formula & case & theory & remark & result \\
\hline
amorphous Al$_2$O$_3$ with 7.2×10¹⁴ OH/cm² & reaction C3H9Si* + H2 → C3H10Si + H* at a full inhibitor layer of chlorotrimethylsilane (bound by SiMe3Cl + H* → SiC3H9* + HCl; 2.7 per nm²), surface cell area 1.11 nm², p = 10 Pa & transition-state theory on HSE06-D3(BJ)//r²SCAN+rVV10 & r2SCAN+rVV10 missed its lab check on layers' densities and losses; one patch of a glass that a learned potential made; the slab has a lower form; with estimated vibrations & log10 of the surface reaction rate constant relative to the adsorbed state, k in s⁻¹, T = 250 °C -10.7 \\
amorphous Si$_3$N$_4$ film surface with NH$_2$ and NH site densities of 4.3 and 4.3 nm⁻², respectively & reaction Mo(CO)6 → MoC6O6(NH2)* (in which the surface's Si-N bond parts, with what it took from the surface in brackets) at a full inhibitor layer of CF3COOH (bound by CF3COOH + NH2* → C2O2F3* + NH3; 3.4 per nm²), surface cell area 1.16 nm², p = 10 Pa & transition-state theory on optB88-vdW//r²SCAN+rVV10 & not checked against measurements; its edge-sharing tetrahedra may be unusually reactive; one patch of a glass that a learned potential made; the slab has a lower form; with estimated vibrations & log10 of the surface reaction rate constant relative to the adsorbed state, k in s⁻¹, T = 250 °C -10.2 \\
amorphous SiO$_2$ with 4.1×10¹⁴ OH/cm² & reaction [C2H3O2]* + TiCl4 → Cl* + [C2H3O2]TiCl3 at a full inhibitor layer of acetic acid (bound by AcOH + OH* → C2H3O2* + H2O; 3.4 per nm²), surface cell area 1.45 nm², p = 10 Pa & transition-state theory on HSE06-D3(BJ)//r²SCAN+rVV10 & not checked against measurements; an unconfirmed saddle; one patch of a glass that a learned potential made; the slab has a lower form; with estimated vibrations & log10 of the surface reaction rate constant relative to the adsorbed state, k in s⁻¹, T = 250 °C -1.0 \\
amorphous HfO$_2$ with 6.7×10¹⁴ OH/cm² & reaction O-H* + Hf(NEtMe)4 → O-Hf(NEtMe)3* + HNEtMe (Hf(NEtMe)4 = tetrakis(ethylmethylamido)hafnium) at a full inhibitor layer of butanethiol (bound by BuSH + OH* → C4H9S* + H2O; 3.3 per nm²), surface cell area 1.19 nm², p = 10 Pa & transition-state theory on optB88-vdW//r²SCAN+rVV10 & not checked against measurements; from a constrained structure, not a true saddle; one patch of a glass that a learned potential made; with estimated vibrations & log10 of the surface reaction rate constant relative to the adsorbed state, k in s⁻¹, T = 250 °C -4.2 \\
bare Ru(0001) & reaction RuO4 → RuO3* + O* at a full inhibitor layer of 1,3-dimethylimidazol-2-ylidene (bound by IMe → C5H7N2* + ½ H2; 3.8 per nm²), 1.57 nm² cell, gas at 10 Pa & transition-state theory on optB88-vdW//r²SCAN+rVV10 & not checked against measurements; from a constrained structure, not a true saddle; its electronic state is in doubt; the adsorbed precursor is ionized, so this holds only at about one per cell; the inhibitors move aside, over an unknown barrier; the top may be a constrained point on the way into the layer; with estimated vibrations & log10 of the surface reaction rate constant relative to the adsorbed state, k in s⁻¹, T = 250 °C 10.1 \\
bare TiN(100) slab & reaction [C5H7O2]* + MoCl5 → Cl* + [C5H7O2]MoCl4* at a full inhibitor layer of acetylacetone (enol) (bound by Hacac → C5H7O2* + ½ H2; 3.4 per nm²), surface cell area 1.78 nm², p = 10 Pa & transition-state theory on rev-vdW-DF2//r²SCAN+rVV10 & not checked against measurements; each molecule is taken to wait as the bound ion; from a constrained structure, not a true saddle; the adsorbed precursor is ionized, so this holds only at about one per cell; with estimated vibrations & log10 of the surface reaction rate constant relative to the adsorbed state, k in s⁻¹, T = 400 °C -7.2 \\
clean (111) surface of copper & reaction RuO4 → RuO4* (between the inhibitors) at a full inhibitor layer of 1-hexyne (bound by BuCCH → C6H9* + ½ H2; 6.1 per nm²), surface cell area 1.48 nm², p = 10 Pa & transition-state theory on optB88-vdW//r²SCAN+rVV10 & not checked against measurements; each molecule is taken to wait as the bound ion; from a constrained structure, not a true saddle; the adsorbed precursor is ionized, so this holds only at about one per cell; the inhibitors move aside, over an unknown barrier; the top may be a constrained point on the way into the layer; with estimated vibrations & log10 of the surface reaction rate constant relative to the adsorbed state, k in s⁻¹, T = 250 °C -1.6 \\
clean (110) surface of molybdenum & reaction MoCp2H2 → C10H11Mo* + H* (by C-H scission; MoCp2H2 = bis(cyclopentadienyl)dihydridomolybdenum), surface cell area 1.12 nm², p = 10 Pa & transition-state theory on optB88-vdW//r²SCAN+rVV10 & r2SCAN+rVV10 missed its lab check on sticking probabilities; the adsorbed molecule has a nearly broken bond; with estimated vibrations & log10 of the surface reaction rate constant relative to the adsorbed state, k in s⁻¹, T = 250 °C 9.4 \\
Si(100)-(2×1), with one H on each dimer atom & reaction PCl3 → PCl2* + Cl*, 1.18 nm² cell, gas at 10 Pa & transition-state theory on ωB97M-V//r²SCAN+rVV10 & r2SCAN+rVV10 missed its lab check on sticking probabilities; with estimated vibrations & log10 of the surface reaction rate constant relative to the adsorbed state, k in s⁻¹, T = 250 °C -5.2 \\
amorphous WO$_3$ slab with a surface OH density of 4.1 per nm², modeling the native oxide on tungsten & reaction [C2H3O2]* + Ru(EtCp)2 → EtCp* + [C2H3O2]Ru(EtCp) (Ru(EtCp)2 = bis(ethylcyclopentadienyl)ruthenium) at a full inhibitor layer of acetic acid (bound by AcOH + OH* → C2H3O2* + H2O; 3.4 per nm²), less one molecule per cell,, surface cell area 1.46 nm², p = 10 Pa & transition-state theory on optB88-vdW//r²SCAN+rVV10 & not checked against measurements; a higher saddle may lie on the way; an inhibitor lifts off the surface, over an unknown barrier; from a constrained structure, not a true saddle; its electronic state is in doubt; may be too low, as electrons probably enter the slab's coarsely sampled conduction band; one patch of a glass that a learned potential made; with estimated vibrations & log10 of the surface reaction rate constant relative to the adsorbed state, k in s⁻¹, T = 250 °C -9.5 \\
OH-terminated a-MoO$_3$ (4.1 OH/nm²) as a model for molybdenum native oxide & reaction O-[C6H11]* + MoO2Cl2 → O-MoOCl2(O[C6H11])* at a full inhibitor layer of 3-hexyne (bound by hexyne + H* → C6H11*; 2.7 per nm²), surface cell area 1.46 nm², p = 10 Pa & transition-state theory on rev-vdW-DF2//r²SCAN+rVV10 & not checked against measurements; one patch of a glass that a learned potential made; with estimated vibrations & log10 of the surface reaction rate constant relative to the adsorbed state, k in s⁻¹, T = 400 °C 3.0 \\
clean (110) surface of tungsten & reaction Zr(NMe2)4 → Zr(NMe2)3* + NMe2* (Zr(NMe2)4 = tetrakis(dimethylamido)zirconium) at a full inhibitor layer of acetylacetone (enol) (bound by Hacac → C5H7O2* + ½ H2; 2.7 per nm²), surface cell area 1.48 nm², p = 10 Pa & transition-state theory on optB88-vdW//r²SCAN+rVV10 & not checked against measurements; from a constrained structure, not a true saddle; the inhibitors move aside, over an unknown barrier; with estimated vibrations & log10 of the surface reaction rate constant relative to the adsorbed state, k in s⁻¹, T = 250 °C -13.4 \\
amorphous Ta2O5 with 4.7 OH per nm² & reaction [C4H9S]* + Ru(tmm)(CO)3 → [C4H9S]Ru(tmm)(CO)2* + CO (Ru(tmm)(CO)3 = tricarbonyl(trimethylenemethane)ruthenium) at a full inhibitor layer of butanethiol (bound by BuSH + OH* → C4H9S* + H2O; 3.1 per nm²), less one molecule per cell,, 1.27 nm² cell, gas at 10 Pa & transition-state theory on optB88-vdW//r²SCAN+rVV10 & not checked against measurements; an unconfirmed saddle; one patch of a glass that a learned potential made; the slab has a lower form; with estimated vibrations & log10 of the surface reaction rate constant relative to the adsorbed state, k in s⁻¹, T = 250 °C -6.3 \\
amorphous TiO$_2$ with 4.1×10¹⁴ OH/cm² & reaction C5H13O2Si* + H2 → C5H14O2Si + H* at a full inhibitor layer of trimethoxy(propyl)silane (bound by Si(nPr)(OMe)3 + H* → SiC5H13O2* + CH4O; 2.0 per nm²), surface cell area 1.46 nm², p = 10 Pa & transition-state theory on rev-vdW-DF2//r²SCAN+rVV10 & r2SCAN+rVV10 missed its lab check on layers' densities and losses; one patch of a glass that a learned potential made & log10 of the surface reaction rate constant relative to the adsorbed state, k in s⁻¹, T = 250 °C -9.1 \\